Calculated properties

PBEsol predicts that a (110)-cut slab of Zr2TiCu (thickness ~11 Å, Au replacing the outermost Cu atoms) has a mean nearest-neighbor separation of 2.820 Å, a vertical distance between the top and bottom atoms of 8.861 Å and a distance from a substituted site to the nearest host atom in the film of 2.807 Å.

PBEsol predicts that the (11-20) surface of rhombohedral CoPd3Ni3 (R3m, no. 160) (t_film = 3.9 Å) has a mean nearest-neighbor separation of 2.405 Å, a separation of the film's two opposite outermost atomic planes of 2.717 Å and a shortest interatomic distance of 2.155 Å.

r²SCAN predicts that the (10-10) surface of hexagonal La2PtAs2 (P63/mmc, no. 194) (t_film = 7.5 Å) has a mean nearest-neighbor separation of 2.806 Å, a separation of the film's two opposite outermost atomic planes of 6.135 Å and a shortest interatomic distance of 2.404 Å.

r²SCAN gives the (111) surface of cubic ordered W0.5Mo0.5 (Fd-3m, no. 227) (t_film = 14.5 Å) a mean nearest-neighbor separation of 2.629 Å, a separation of the film's two opposite outermost atomic planes of 13.12 Å and a shortest interatomic distance of 2.474 Å.

r²SCAN gives the (110) surface of Ta4Nb2C5 (C2/m) (4.5 Å film) a mean nearest-neighbor separation of 2.082 Å, a separation of the film's two opposite outermost atomic planes of 3.373 Å and a shortest interatomic distance of 2.027 Å.

HSE06 gives the (110) surface of NaLiZnSe2 (C2/m) (3.8 Å film) a mean nearest-neighbor separation of 2.491 Å, a separation of the film's two opposite outermost atomic planes of 3.413 Å and a shortest interatomic distance of 2.357 Å.

r²SCAN gives the (001) surface of monoclinic Pt2Pd8Sn (C2/m, no. 12) (t_film = 11.9 Å) a mean nearest-neighbor separation of 2.706 Å, a separation of the film's two opposite outermost atomic planes of 11.20 Å and a shortest interatomic distance of 2.645 Å.

HSE06 gives the (11-20) surface of rhombohedral MgPbS2 (R-3m, no. 166) (t_film = 3.9 Å) a mean nearest-neighbor separation of 2.493 Å, a separation of the film's two opposite outermost atomic planes of 2.044 Å and a shortest interatomic distance of 2.436 Å.